First-principles data

Crystal  Space group  System  Functional  Remark  Result
SrTcO3  C2/m, #12  (110) surface, 10.4 Å film  DFT (PBEsol)  -  E_vac − E_CBM 3.2 eV
HfNiCuIn  P-3m1  neutral Ni-on-Cu antisite, 32-atom cell  hybrid DFT (HSE06)  -  N(E) within ~0.4 eV of E_F 0.403 states/eV per atom
Ga3AlSe4  P63mc  neutral Se vacancy (site 3 of 4), 48-atom cell, from the pure elements  PET-OMAD-S+D3(BJ) (machine-learned potential)  -  defect formation enthalpy ΔH_f 2.7 eV
Sn3Si5Ge8  I-4, #82  B at the Si position (B_Si) (site 2 of 3), 1 in 10  DFT (r2SCAN)  -  substitution energy 1.1 eV
La3InSn3  C2/m  (001) surface, 14.7 Å film  hybrid DFT (HSE06)  -  calculated E_gap 0.0 eV
AgAlSeSO8  Cm  -  DFT (PBEsol)  -  E_f -1.4 eV atom⁻¹
bismuth orthosilicate  I-43d, #220  Ag at the Si position (Ag_Si), 1 in 6  N12  -  net spin magnetization integrated over the cell 0.999 μB; maximum site-projected spin moment 0.076 μB
Ba2Sc2Au2Te5Se  Pm, #6  -  PET-MAD-S 1.6 (machine-learned potential)  -  atomic volume 31 A^3/atom
Tl3ClBr2  Immm, #71  -  r2SCAN+rVV10  -  E_f -1.1 eV atom⁻¹
Ti5Rh3  P63/mcm, #193  neutral Rh monovacancy (V_Rh), 32-atom cell  hybrid DFT (HSE06)  -  N(E) within ~0.4 eV of E_F 0.802 states/eV per atom
MgPb2SnS4  P-1, #2  Bi at the Mg position (Bi_Mg), 1 in 4  r2SCAN+SOC  doubtful  substitution energy 3.0 eV
Bi2PoSe2  R3m, #160  2D form, 1 layer  PET-MAD-S 1.6+D3(BJ) (machine-learned potential)  -  cleavage energy 0.4 J/m2
HfZr3Ti4Ge4  Amm2, #38  -  PET-OMat-S (machine-learned potential)  -  incompressibility 123 GPa
CaNiSi2  C2/c, #15  -  hybrid DFT (HSE06)  -  N(E) within ~0.4 eV of E_F 0.324 states/eV per atom
MgZn3O4  Cmmm  neutral O vacancy (next to 1 Mg and 5 Zn), 32-atom cell, from the pure elements  hybrid DFT (HSE06)  -  defect formation enthalpy ΔH_f 4.7 eV
Nb2W2Mo  Fmm2  (010) surface, 9.0 Å film  DFT (PBEsol)  -  N(E) within ~0.2 eV of E_F 0.790 states/eV per atom
Ir2Ni12CuAg  Cmmm, #65  -  DFT (r2SCAN)  -  net spin moment 0.6 μB per atom
CaPtZnAl2  I4mm, #107  neutral Al monovacancy (V_Al), 25-atom cell  DFT (PBEsol)  -  N(E) within ~0.4 eV of E_F 0.484 states/eV per atom
Bi5SbS3Te6  -  Se at the Te position (Se_Te) (site 2 of 6) in a sheet, 1 in 12  MACE-MPA-0 (machine-learned potential)  -  substitution energy -0.4 eV
kapellasite (H6Cu3ZnO6Cl2)  -  Fe at the Cu position (Fe_Cu), 1 in 6  DFT (PBEsol)  -  net spin magnetization integrated over the cell 9 μB; maximum site-projected spin moment 3.691 μB
TiTaCN  R3m  (11-20) surface, 6.1 Å film  DFT (r2SCAN)  -  N(E) within ~0.2 eV of E_F 0.418 states/eV per atom
thortveitite (scandium pyrosilicate)  C2/m, #12  Cr at the Sc position (Cr_Sc), 1 in 8  hybrid DFT (HSE06)  -  length of lattice vector a 6.463 angstrom; b-axis lattice constant 8.456 angstrom; c lattice constant 4.674 angstrom; avg. dopant–NN distance (6 neighbors) 2.020 angstrom; ΔV_atom/V_atom -1.374 %
Ti4Nb3Pt2  -  (10-10) surface slab, about 8 Å thick (on the ordered crystal's own axes), with Ni for the outermost Pt  DFT (PBEsol)  -  WF 3.9 eV
Ca2Pt2In  C2/c, #15  Ni at the Pt position (Ni_Pt), 25% Ni  hybrid DFT (HSE06)  -  N(E) within ~0.4 eV of E_F 0.322 states/eV per atom